Simulation summary

* α-cristobalite SiO2(101) surface with 4.9 single silanol groups per nm², band of the antisymmetric Si-C stretch of CH3 bonded to Si (mixed with the rock of CH3 bonded to Si; one mode per cell) at the reacting site after the step O-H* + SiMe3(NMe2) → O-SiMe3* + HNMe2, A_cell = 1.6 nm²: DFT-PBEsol (remark: not checked against measurements; the product may have lower forms; less sure, as it couples to atoms that were held) infrared intensity per cell for polarization perpendicular to the surface 0.0 km/mol